{"compound": "BaMg2As2", "space_group": "I4/mmm", "system": "on the lattice of BaMg2P2", "method": "HSE06", "computed energy gap [eV]": 1.00}
{"compound": "Rb2ThAu2S4", "space_group": "C2/m", "method": "PBEsol", "remark": "doubtful: this method may have relaxed the cell to another structure than the given one", "hole effective mass (harmonic mean over directions) [mₑ]": 0.545}